{"formula": "KGdThTe6", "sg": "Amm2", "xc": "r2SCAN meta-GGA", "bulk modulus B [GPa]": 24}
{"formula": "Sc3AlO6", "sg": "R3", "xc": "r2SCAN meta-GGA", "bulk modulus B [GPa]": 198}
{"formula": "NiCuAl", "sg": "P3m1", "xc": "r2SCAN meta-GGA", "bulk modulus B [GPa]": 170}
{"formula": "CuGa3P2Se2", "sg": "P-4m2", "xc": "r2SCAN meta-GGA", "bulk modulus B [GPa]": 79}
{"formula": "MgCrO4", "sg": "Cmcm", "xc": "r2SCAN+rVV10", "bulk modulus B [GPa]": 75}
{"formula": "Ni2MnTe3", "sg": "P21/m", "xc": "r2SCAN meta-GGA", "bulk modulus B [GPa]": 21}
{"formula": "Ni2HfSb", "sg": "P63/mmc", "xc": "DFT (PBEsol)", "bulk modulus B [GPa]": 169}
{"formula": "MgZnS2", "sg": "Pna21", "xc": "r2SCAN meta-GGA", "bulk modulus B [GPa]": 68}
{"formula": "In2AlP3", "sg": "Imm2", "xc": "r2SCAN+rVV10", "bulk modulus B [GPa]": 77}
{"formula": "Ti2Si", "sg": "I4/mcm", "xc": "r2SCAN meta-GGA", "bulk modulus B [GPa]": 149}
{"formula": "ScHf", "sg": "P-6m2", "xc": "r2SCAN meta-GGA", "bulk modulus B [GPa]": 82}
{"formula": "Fe13Ge3", "sg": "Pm-3m", "xc": "r2SCAN meta-GGA", "bulk modulus B [GPa]": 148}
{"formula": "AcNi5Si3", "sg": "Cmcm", "xc": "r2SCAN meta-GGA", "bulk modulus B [GPa]": 155}
{"formula": "Sr3PtSn3", "sg": "C2/m", "xc": "r2SCAN meta-GGA", "bulk modulus B [GPa]": 46}
{"formula": "Mg2CrIr5B2", "sg": "P4/mbm", "xc": "r2SCAN meta-GGA", "bulk modulus B [GPa]": 232}
{"formula": "Ti8W7", "sg": "P42/mnm", "xc": "r2SCAN meta-GGA", "bulk modulus B [GPa]": 197}
{"formula": "delta′-LiAl3", "sg": "Pm-3m", "xc": "r2SCAN meta-GGA", "bulk modulus B [GPa]": 70}
{"formula": "SrZn2O3", "sg": "Cmc21", "xc": "r2SCAN meta-GGA", "bulk modulus B [GPa]": 113}
{"formula": "Ti2GaN MAX phase", "xc": "r2SCAN meta-GGA", "bulk modulus B [GPa]": 172, "lab value": "bulk modulus 189 GPa (anvil cell compression)"}
{"formula": "Y5Al2Bi2", "sg": "Cmce", "xc": "DFT (PBEsol)", "bulk modulus B [GPa]": 62}
{"formula": "Au3In", "sg": "Pmmn", "xc": "r2SCAN meta-GGA", "bulk modulus B [GPa]": 127}
{"formula": "Y2Hf2N3", "sg": "C2/m", "xc": "r2SCAN meta-GGA", "bulk modulus B [GPa]": 166}
{"formula": "beta-MnNi", "xc": "r2SCAN meta-GGA", "bulk modulus B [GPa]": 151}
{"formula": "Fe3Co2Al3", "sg": "R3m", "xc": "r2SCAN meta-GGA", "bulk modulus B [GPa]": 165}
{"formula": "ScIr3B", "sg": "Pm-3m", "xc": "r2SCAN meta-GGA", "bulk modulus B [GPa]": 257}
{"formula": "orthorhombic Ti3Sn", "xc": "r2SCAN meta-GGA", "bulk modulus B [GPa]": 110}
{"formula": "ScZrN2", "sg": "P4/mmm", "xc": "r2SCAN meta-GGA", "bulk modulus B [GPa]": 242}
{"formula": "Ti6AlSn", "sg": "P21/m", "xc": "r2SCAN meta-GGA", "bulk modulus B [GPa]": 108}
{"formula": "Ta4GaSi", "sg": "P4/mcc", "xc": "r2SCAN meta-GGA", "bulk modulus B [GPa]": 214}
{"formula": "NbGe2", "sg": "P6222", "xc": "r2SCAN meta-GGA", "bulk modulus B [GPa]": 155}
{"formula": "LaB3O6", "sg": "P21/c", "xc": "r2SCAN meta-GGA", "bulk modulus B [GPa]": 183}
{"formula": "Y4In2O", "sg": "I4/mmm", "xc": "r2SCAN meta-GGA", "bulk modulus B [GPa]": 71}